First-principles data

- beta-Ga<sub>2</sub>O<sub>3</sub> (C2/m), Ca–Sn complex (Ca<sub>Ga</sub>–Sn<sub>Ga</sub>), energetically preferred configuration in each charge state: DD-r²SCAN (remark: not checked against measurements) relaxation volume in charge state +1 with the Fermi level at the valence band maximum 18.9 Å^3, relaxation volume in charge state +1 with the Fermi level at the conduction band minimum 26.0 Å^3
- 4H-SiC (P6<sub>3</sub>mc), Ga–Si complex (Ga<sub>Si</sub>–Si<sub>C</sub>), energetically preferred configuration in each charge state: HSE06 (remark: the pair may not be bound; not checked against measurements) relaxation volume in charge state -1 with the Fermi level at the valence band maximum 19.3 Å^3, relaxation volume in charge state -1 with the Fermi level at the conduction band minimum 19.0 Å^3, gradient of formation energy against tensile biaxial strain, (001) plane, charge -1, p-type limit (E<sub>F</sub> at VBM) -463 meV/%, strain derivative of the defect formation energy for uniaxial stress along [100] (tensile strain positive), charge state -1, E<sub>F</sub> at the VBM, minimum over defect orientations -197 meV/%, max ∂E<sub>form</sub>/∂ε for [100] uniaxial stress, tension positive, maximum taken over orientations, charge state q = -1, ε<sub>F</sub> = VBM -176 meV/%
- alpha-quartz SiO<sub>2</sub>, Ga–Mg complex (Ga<sub>Si</sub>–Mg<sub>Si</sub>), energetically preferred configuration in each charge state: r²SCAN (remark: the pair may not be bound; not checked against measurements) relaxation volume in charge state -2 with the Fermi level at the valence band maximum 22.0 Å^3, relaxation volume in charge state -2 with the Fermi level at the conduction band minimum -7.8 Å^3
- GaP, Si–Te complex (Si<sub>Ga</sub>–Te<sub>P</sub>), energetically preferred configuration in each charge state: HSE06 (remark: not checked against measurements) relaxation volume of the defect with charge 0 12.0 Å^3, slope of the defect formation energy versus biaxial strain in the (001) plane (tensile positive) for charge state 0 -75 meV/%, strain sensitivity of the defect formation energy under [110] uniaxial tensile stress, signed minimum over orientations (q = 0) -50 meV/%, strain derivative of the defect formation energy for uniaxial stress along [110] (tensile strain positive), charge state 0, maximum over defect orientations -24 meV/%
- sinoite (Si<sub>2</sub>N<sub>2</sub>O), F–N complex (F<sub>O</sub>–N<sub>O</sub>), energetically preferred configuration in each charge state: r²SCAN (remark: not checked against measurements) relaxation volume in charge state +1 with the Fermi level at the valence band maximum 1.9 Å^3, relaxation volume in charge state +1 with the Fermi level at the conduction band minimum 12.6 Å^3
- GaAs, As–B complex (As<sub>Ga</sub>–B<sub>Ga</sub>), energetically preferred configuration in each charge state: HSE06 relaxation volume in charge state +1 with the Fermi level at the valence band maximum -14.9 Å^3, relaxation volume in charge state +1 with the Fermi level at the conduction band minimum 3.9 Å^3, (dE_f/dε_∥)_min over orientations, (001) biaxial strain, tension positive, q = +1, E<sub>F</sub> = E<sub>VBM</sub> 56 meV/%, maximum dE_f/dε over defect orientations for biaxial tensile strain in the (001) plane, q = +1, E<sub>F</sub> at the VBM 87 meV/%, strain derivative of the defect formation energy for uniaxial stress along [110] (tensile strain positive), charge state +1, E<sub>F</sub> at the VBM, minimum over defect orientations -6 meV/%, max ∂E<sub>form</sub>/∂ε for [110] uniaxial stress, tension positive, maximum taken over orientations, charge state q = +1, ε<sub>F</sub> = VBM 60 meV/%
- HfSi (Pnma), one extra Hf atom, on a Si site, having kicked out the Si atom: r²SCAN defect relaxation volume (192-site supercell) 33.0 Å^3, separation between the defect atom and its nearest Si neighbour 2.44 angstrom, Bader charge on the Hf point-defect atom 0.69 e
- AlAs, Si–Si complex (Si<sub>Al</sub>–Si<sub>Al</sub>), energetically preferred configuration in each charge state: r²SCAN (remark: the pair may not be bound; not checked against measurements) relaxation volume in charge state +2 with the Fermi level at the valence band maximum -7.0 Å^3, relaxation volume in charge state +2 with the Fermi level at the conduction band minimum -13.3 Å^3, (dE_f/dε_∥)_min over orientations, (001) biaxial strain, tension positive, q = +2, E<sub>F</sub> = E<sub>VBM</sub> 33 meV/%, maximum dE_f/dε over defect orientations for biaxial tensile strain in the (001) plane, q = +2, E<sub>F</sub> at the VBM 38 meV/%, strain derivative of the defect formation energy for uniaxial stress along [110] (tensile strain positive), charge state +2, E<sub>F</sub> at the VBM, minimum over defect orientations 16 meV/%, max ∂E<sub>form</sub>/∂ε for [110] uniaxial stress, tension positive, maximum taken over orientations, charge state q = +2, ε<sub>F</sub> = VBM 20 meV/%
- zircon-type HfSiO<sub>4</sub>, interstitial Pd atom, in the energetically most favorable arrangement on its migration route: r²SCAN (remark: not checked against measurements) relaxation volume in charge state +2 with the Fermi level at the valence band maximum 11.5 Å^3, relaxation volume in charge state +2 with the Fermi level at the conduction band minimum 19.4 Å^3
- Ge, Ga–N complex (Ga<sub>Ge</sub>–N<sub>Ge</sub>), energetically preferred configuration in each charge state: HSE06 relaxation volume in charge state -2 with the Fermi level at the valence band maximum -17.5 Å^3, relaxation volume in charge state -2 with the Fermi level at the conduction band minimum -33.9 Å^3, (dE_f/dε_∥)_min over orientations, (001) biaxial strain, tension positive, q = -2, E<sub>F</sub> = E<sub>VBM</sub> 90 meV/%, maximum dE_f/dε over defect orientations for biaxial tensile strain in the (001) plane, q = -2, E<sub>F</sub> at the VBM 127 meV/%, strain derivative of the defect formation energy for uniaxial stress along [110] (tensile strain positive), charge state -2, E<sub>F</sub> at the VBM, minimum over defect orientations -24 meV/%, max ∂E<sub>form</sub>/∂ε for [110] uniaxial stress, tension positive, maximum taken over orientations, charge state q = -2, ε<sub>F</sub> = VBM 122 meV/%
- diamond (C), Ge–Mg complex (Ge<sub>C</sub>–Mg<sub>C</sub>), energetically preferred configuration in each charge state: r²SCAN relaxation volume of the defect with charge 0 17.7 Å^3, slope of the defect formation energy versus biaxial strain in the (001) plane (tensile positive) for charge state 0 -891 meV/%, strain sensitivity of the defect formation energy under [110] uniaxial tensile stress, signed minimum over orientations (q = 0) -610 meV/%, strain derivative of the defect formation energy for uniaxial stress along [110] (tensile strain positive), charge state 0, maximum over defect orientations -270 meV/%
- BN (F-43m), interstitial Pt atom, in the energetically most favorable arrangement on its migration route: HSE06 (remark: not checked against measurements) relaxation volume of the defect with charge 0 23.7 Å^3
- TiSi<sub>2</sub> (Cmcm), diffusion of interstitial I, kick-out configuration with I in place of Si at the energy minimum, taken at the highest saddle for 3D migration, with 2 Ti and 5 Si around I and host Si away from the lattice positions: r²SCAN (remark: rough, from a coarse k-mesh) relaxation volume 49.9 Å^3
- hexagonal La<sub>2</sub>O<sub>3</sub> (P-3m1), Y–vacancy complex (Y<sub>La</sub>–V<sub>O</sub>), energetically preferred configuration in each charge state: HSE06 (remark: not checked against measurements) relaxation volume of the defect with charge 0 0.5 Å^3, slope of the defect formation energy versus biaxial strain in the (001) plane (tensile positive) for charge state 0 22 meV/%, strain sensitivity of the defect formation energy under [100] uniaxial tensile stress, signed minimum over orientations (q = 0) 2 meV/%, strain derivative of the defect formation energy for uniaxial stress along [100] (tensile strain positive), charge state 0, maximum over defect orientations 4 meV/%
- bromellite (BeO), Li–Li complex (Li<sub>Be</sub>–Li<sub>Be</sub>), energetically preferred configuration in each charge state: HSEsol (remark: not checked against measurements) relaxation volume of the defect with charge 0 11.0 Å^3, slope of the defect formation energy versus biaxial strain in the (001) plane (tensile positive) for charge state 0 -206 meV/%, strain sensitivity of the defect formation energy under [100] uniaxial tensile stress, signed minimum over orientations (q = 0) -150 meV/%, strain derivative of the defect formation energy for uniaxial stress along [100] (tensile strain positive), charge state 0, maximum over defect orientations 37 meV/%
- Hf (P63/mmc), Cl migration by the interstitial mechanism, at the highest saddle for diffusion within the (001) plane, Cl next to 6 Hf, host Hf displaced off the lattice sites: r²SCAN (remark: rough, from a coarse k-mesh) relaxation volume 18.4 Å^3
- c-BAs, Bi substitutional on B, energetically preferred configuration in each charge state: r²SCAN (remark: not checked against measurements) relaxation volume in charge state +2 with the Fermi level at the valence band maximum 29.6 Å^3, relaxation volume in charge state +2 with the Fermi level at the conduction band minimum 27.4 Å^3, gradient of formation energy against tensile biaxial strain, (001) plane, charge +2, p-type limit (E<sub>F</sub> at VBM) -400 meV/%, strain coefficient of the formation energy for uniaxial stress along [110], tension positive, charge state q = +2, E<sub>F</sub> = VBM -197 meV/%
- m-ZrO<sub>2</sub>, interstitial Ge atom, in the energetically most favorable arrangement on its migration route: GGA-PBEsol (remark: a rival form or path lies close; not checked against measurements) relaxation volume of the defect with charge 0 15.0 Å^3
- ZnO, Ag–Ga complex (Ag<sub>Zn</sub>–Ga<sub>Zn</sub>), energetically preferred configuration in each charge state: HSE06 (remark: not checked against measurements) relaxation volume of the defect with charge 0 7.2 Å^3, slope of the defect formation energy versus biaxial strain in the (001) plane (tensile positive) for charge state 0 -74 meV/%, strain sensitivity of the defect formation energy under [100] uniaxial tensile stress, signed minimum over orientations (q = 0) -27 meV/%, strain derivative of the defect formation energy for uniaxial stress along [100] (tensile strain positive), charge state 0, maximum over defect orientations -17 meV/%
- MgO, Sc–vacancy complex (Sc<sub>Mg</sub>–V<sub>Mg</sub>), energetically preferred configuration in each charge state: HSEsol (remark: not checked against measurements) relaxation volume of the defect with charge 0 4.5 Å^3
- argutite (GeO<sub>2</sub>), interstitial S atom, in the energetically most favorable arrangement on its migration route: r²SCAN (remark: a rival form or path lies close; not checked against measurements) relaxation volume of the defect with charge 0 23.1 Å^3
- ZrSi2 (Cmcm), Cl on Si's site near Si on Zr's site: r²SCAN (remark: another form has nearly the same energy) defect relaxation volume (216-site supercell) 11.4 Å^3, separation between the defect atom and its nearest Zr neighbour 2.72 angstrom, Bader charge on the Cl point-defect atom -0.74 e
- Mo3Si (Pm-3n), interstitial Cl, most stable site, Cl next to 1 Si and 3 Mo: r²SCAN (remark: rough, from a coarse k-mesh) relaxation volume 20.6 Å^3
- α-Al<sub>2</sub>O<sub>3</sub>, Cl–La complex (Cl<sub>O</sub>–La<sub>Al</sub>), energetically preferred configuration in each charge state: r²SCAN (remark: not checked against measurements) relaxation volume in charge state +1 with the Fermi level at the valence band maximum 29.2 Å^3, relaxation volume in charge state +1 with the Fermi level at the conduction band minimum 37.2 Å^3, gradient of formation energy against tensile biaxial strain, (001) plane, charge +1, p-type limit (E<sub>F</sub> at VBM) -793 meV/%, strain derivative of the defect formation energy for uniaxial stress along [100] (tensile strain positive), charge state +1, E<sub>F</sub> at the VBM, minimum over defect orientations -294 meV/%, max ∂E<sub>form</sub>/∂ε for [100] uniaxial stress, tension positive, maximum taken over orientations, charge state q = +1, ε<sub>F</sub> = VBM -263 meV/%